Crystal & Symmetry & System & Functional & Remark & Result \\
\hline
TiNb4C4 & I4/m & - & OFR2 & - & calculated band gap 0.00 eV \\
W2TiMoS8 & #25 & P_S defect (next to 2 Mo and 1 W), 1-in-32 replacement & HSE06+D3(BJ) & doubtful: it includes the strain energy of another functional's geometry & substitution energy 2.14 eV \\
germanium & #139 & - & PBE0 & doubtful: the run may have ended in a false, metastable or unconverged electronic or spin state & calculated band gap 0.00 eV \\
(11-20)-oriented YCuP surface & #187 & 5.8 Å slab & v2-sregTM & - & calculated band gap 0.00 eV \\
orthorhombic gersdorffite (nickel arsenic sulfide) & - & (100) facet, 11.2 Å slab & DFT-r2SCAN & - & work function 5.11 eV \\
Hf3Co & #223 & - & DFT-PBEsol & - & density of states within about 0.4 eV of the Fermi level 1.296 states/eV per atom \\
Ti2NiAl & I4/mmm & - & DFT (LDA) & doubtful: it includes the strain energy of another functional's geometry & energy of formation -0.44 eV per atom \\
(100)-oriented Sr2Zr2Sb2OF2 surface & #139 & 4.3 Å slab & DFT-r2SCAN & - & surface energy 0.93 J/m² \\
TaNbW2Ru4Co8 & #107 & - & SevenNet-0 (machine-learned potential) & - & bulk modulus 264 GPa \\
La4Se3SO4 & #8 & - & AM05 & doubtful: it includes the strain energy of another functional's geometry & energy of mixing from LaSO and LaSeO in the Cmce structure 3.595 meV/atom \\
Co2HfSi2 & #139 & - & r2SCAN+rVV10 & - & density of states within about 0.4 eV of the Fermi level 0.467 states/eV per atom \\
manganese disulfide & - & Va_Mn (q = 0) defect in a sheet, supercell size: 36 atoms & DFT (LDA) & doubtful: the moment doesn't fit the electron count, so bands are partly filled on this k-mesh & net spin moment of the cell 29.23 μB; largest spin moment on one atom 2.955 μB \\
CaPdPtAu4 & #119 & - & DFT-HSE06 & - & transverse speed of sound in a polycrystal 1.482 km/s; elastic Debye temperature 187.9 K \\
Sn2Pt2S7Te & #8 & Pt_S (q = 0) defect (site 5 of 5), 24-atom cell, chemical potentials of the pure elements & MACE-MPA-0 (machine-learned potential) & - & defect formation energy 2.04 eV \\
beta-molybdenum diboride & #166 & W_Mo defect, 1-in-8 replacement & r2SCAN+rVV10 & - & density of states within about 0.4 eV of the Fermi level 0.280 states/eV per atom \\
Rb2LiAlH6 & #225 & - & DFT-HSE06 & - & volume 13.1 Å³ per atom \\
CdTlN3O6 & #146 & Se_O defect (site 1 of 2), with 4.17% selenium & DFT-r2SCAN & doubtful: the cell isn't fully relaxed & calculated widest gap near the Fermi level 1.616 eV; calculated gap between filled and empty levels 1.616 eV \\
LaScPd5PtSi & #8 & - & DFT-PBEsol & doubtful: the cell and its end members may not have kept one structure & energy of mixing from La2Pd5PtSi and Sc2Pd5PtSi in the Cm structure 19.16 meV/atom \\
CdZn5Se4S2 & #157 & - & DFT-PBEsol & - & volume 22.2 Å³ per atom \\
(010)-oriented ZrPt4Pd surface & #63 & 5.9 Å slab & DFT-r2SCAN & - & work function 4.72 eV \\
(10-10)-oriented Y3RhAl3Sn2 surface & #189 & 6.2 Å slab & DFT-PBEsol & - & surface energy 1.19 J/m² \\
Mg5Zn2In & Fmmm & - & vdW-DF & - & density of states within about 0.4 eV of the Fermi level 0.383 states/eV per atom \\
Tl3InSc4O8 & #6 & - & SevenNet-l3i5+D3(BJ) (machine-learned potential) & - & volume 17.9 Å³ per atom \\
SnPbSi6C4Ge4 & #38 & - & MS2 & doubtful: it includes the strain energy of another functional's geometry & energy of mixing from SnSi3C2Ge2 and PbSi3C2Ge2 in the Fmm2 structure 1.131 meV/atom \\
CaOF & #12 & N_O defect, 1-in-8 replacement & B3LYP & - & calculated widest gap near the Fermi level 2.756 eV; calculated gap between filled and empty levels 2.756 eV; net spin moment of the cell 1 μB; largest spin moment on one atom 0.472 μB \\
(11-20)-oriented Fe3Co2Ni2 surface & #160 & 6.2 Å slab & DFT-PBEsol & - & surface energy 2.68 J/m² \\
Cu3Al & #12 & - & DFT-r2SCAN & - & volume 12.1 Å³ per atom \\
Hf2NbWC4 & #2 & - & AM05 & - & density of states within about 0.4 eV of the Fermi level 0.316 states/eV per atom \\
(010)-oriented SrMg5In2 surface & #71 & 13.0 Å slab & optB86b-vdW & - & density of states within about 0.2 eV of the Fermi level 0.509 states/eV per atom \\
Au2In & I4/mcm & (101) surface, 13.6 Å film & HSE12s & doubtful & density of states within about 0.2 eV of the Fermi level 0.279 states/eV per atom \\
PtPd8Sn2 & Immm & - & DFT-r2SCAN & - & density of states within about 0.4 eV of the Fermi level 0.543 states/eV per atom \\
Ti4WIn3 & P4/mmm & - & DFT-r2SCAN & - & lattice constant a 3.216 Å; lattice constant c 14.17 Å \\